DFT results

r2SCAN gives PdZnCuO4 (Imma, No. 74) an E_hull of 1 meV/atom, a cohesion energy of 3.89 eV/atom and a crystal density of 6.52 g/cm³.